{"formula": "MgNi3Si2", "sg": "Imm2, #44", "xc": "DFT-r2SCAN", "net moment [μB/atom]": 0.00}
{"formula": "SnGeO4", "sg": "I4_1md, #109", "xc": "r2SCAN+rVV10", "net moment [μB/atom]": 0.00}
{"formula": "cubic rubidium hexafluorogermanate", "xc": "DFT-HSE06", "net moment [μB/atom]": 0.00}
{"formula": "Y3MgIn2", "sg": "P-3m1, #164", "xc": "DFT-r2SCAN", "net moment [μB/atom]": 0.00}
{"formula": "CaLa2Sb2", "sg": "I4/mmm, #139", "xc": "r2SCAN+rVV10", "net moment [μB/atom]": 0.00}
{"formula": "Bi4O4Se3", "sg": "Cm, #8", "xc": "HSE06+D3", "net moment [μB/atom]": 0.00}
{"formula": "Sc4S3", "sg": "R-3m", "xc": "DFT-r2SCAN", "net moment [μB/atom]": 0.00}
{"formula": "B2 YAu", "xc": "DFT-r2SCAN", "net moment [μB/atom]": 0.00}
{"formula": "La2CuAu2", "sg": "Immm, #71", "xc": "DFT-r2SCAN", "net moment [μB/atom]": 0.00}
{"formula": "AlBN2", "sg": "Pmc2_1, #26", "xc": "DFT-HSE06", "net moment [μB/atom]": 0.00}
{"formula": "PZT 50/50 (Pb2ZrTiO6)", "sg": "P4mm, #99", "xc": "PBE0", "net moment [μB/atom]": 0.00}
{"formula": "strontium thiogallate (SrGa2S4)", "sg": "Fddd, #70", "xc": "r2SCANh", "net moment [μB/atom]": 0.00}
{"formula": "cesium tetrabromogallate (CsGaBr4)", "sg": "Pnma, #62", "xc": "DFT-r2SCAN", "net moment [μB/atom]": 0.00}
{"formula": "Cu2ZrSe3", "sg": "C2/m, #12", "xc": "r2SCAN+rVV10", "net moment [μB/atom]": 0.00}
{"formula": "BaCaCl4", "sg": "I41/a", "xc": "r2SCAN+rVV10", "net moment [μB/atom]": 0.00}
{"formula": "Sr4MnAs4", "sg": "P4_2/nmc, #137", "xc": "DFT-r2SCAN", "net moment [μB/atom]": 0.33}